Calculated properties

| compound | space group | case | theory | remark | cleaving energy [J/m^2] |
|---|---|---|---|---|---|
| tantalum tungsten sulfide TaWS4 | Cm, No. 8 | 2D sheet, 3-layer-thick film | PBE+D3(BJ) | - | 0.62 |
| 3R-MoSe2 | - | 2D sheet, 1 ML | SevenNet-l3i5+D3(BJ) (machine-learned potential) | - | 0.54 |
| GaSbSe2Te | R3m, No. 160 | 2D sheet, 3-layer-thick film | MACE-MPA-0+D3(BJ) (machine-learned potential) | - | 0.46 |
| 3R-NbS2 | - | 2D sheet, 4-layer-thick film | PBE+D3(BJ) | - | 0.58 |
| 2H-TaS2 | P63/mmc | sheet, 2 layers | vdW-DF-C09 | - | 0.54 |
| TiSnS4 | P2/m | sheet, 2 layers | PBE+D3(BJ) | - | 0.42 |
| ZrTiN2Cl2 | Pmm2, No. 25 | 2D sheet, 3-layer-thick film | PBE+D3(BJ) | - | 0.28 |
| SnCuO2 | P4mm | sheet, 1 layer | PBE+D3(BJ) | - | 0.36 |
| ε-InSe | - | 2D sheet, 2-layer-thick film | PBE+D3 | - | 0.29 |
| ReSTe | R3m, No. 160 | 2D sheet, 4-layer-thick film | PBE+D3(BJ) | - | 0.71 |
| Mo2SSe3 | Cm, No. 8 | 2D sheet, 3-layer-thick film | optB88-vdW | - | 0.47 |
| Hf2P3I3 | Pm, No. 6 | 2D sheet, 1 ML | PBE+D3(BJ) | doubtful: differences from other cells or methods may come from unequal k-meshes, smearings or other settings | 0.52 |
| gallium sulfide GaS | P-6m2, No. 187 | 2D sheet, 1 ML | r2SCAN+D3(BJ) | - | 0.27 |
| SbBiSeTe2 | R3m, No. 160 | 2D sheet, 1 ML | PBE+D3(BJ) | - | 0.44 |
| 1T-PtSe2 | P-3m1, No. 164 | 2D sheet, 2-layer-thick film | PBE+D3(BJ) | - | 0.70 |
| tungsten molybdenum sulfide WMoS4 | C2/m, No. 12 | 2D sheet, 4-layer-thick film | PBE+D3(BJ) | - | 0.57 |